formula  space group  theory  result
RbSb2F7  P21/c  r²SCAN+rVV10  electrons per atom (filled shells, F 2p) 5.6; band centre from the valence band top (filled shells, F 2p) -3.46 eV
CaIrGe2Si  I4mm  DFT (r2SCAN)  permittivity at 633 nm (ε1) -10; permittivity at 633 nm (ε2) 17
Mg2CuZn2  Cmc21  DFT (r2SCAN)  mean Bader basin volume (Mg) 6.6 Å³; mean Bader basin volume (Cu) 23.1 Å³; mean Bader basin volume (Zn) 22.5 Å³
Sr8Rh5  Pm-3m  DFT (r2SCAN)  formation energy -0.10 eV per atom
Na2AgPtO4  P2/m  DFT (r2SCAN)  electron mass (along [101]) 2.1 m_e; electron mass (along b) 5.3 m_e; electron mass (at 5° from [10−1]) 29 m_e
TaVNi14  P4/mmm  DFT (r2SCAN)  site moments (Ta) -0.06 μB; site moments (V) -0.49 μB
Pa2H2SeS  P-3m1  hybrid DFT (HSE06)  calculated band gap 0.00 eV
La2Pd6B  P-3m1  DFT (r2SCAN)  formation energy -0.72 eV per atom
SrEuBr4  P2/m  r²SCAN+U  mean spins with what they induce (Eu) 6.97 μB
CdZnSeS  P3m1  r²SCAN shifted to the HSE06 gap  refractive index at long wavelengths 2.40; electronic permittivity 5.75; refractive index at 589 nm 2.56; birefringence at long wavelengths 0.065; birefringence at 589 nm 0.151; onset of direct absorption at 1 per μm 1.73 eV
ScSnTe3  P21/m  r²SCAN+rVV10  colour CIELAB (L*) 71; colour CIELAB (a*) -4; colour CIELAB (b*) -2; colour CIELAB (C*) 4
CsInNpSe3  P21/m  r²SCAN+rVV10  states at the Fermi level per eV per atom of its element (In 5s) 0.12; states at the Fermi level per eV per atom of its element (In 5p) 0.087; states at the Fermi level per eV per atom of its element (Np 6d) 0.077; states at the Fermi level per eV per atom of its element (Np 5f) 0.81; states at the Fermi level per eV per atom of its element (Se 4p) 0.19
FePt4ZnGa2  P4/mmm  DFT (r2SCAN)  magnetic moment 0.00 μB per atom
RbBaZnF6  Imma  DFT (r2SCAN)  energy above hull 36 meV/atom; cohesive energy 4.00 eV/atom; density 4.11 g/cm³
YNiCu4  P-6m2  DFT (r2SCAN)  mean Bader basin volume (Y) 15.0 Å³; mean Bader basin volume (Ni) 14.0 Å³; mean Bader basin volume (Cu) 14.1 Å³
Ba4YPu3O12  P-1  r²SCAN+U  magnetisation 0.10 T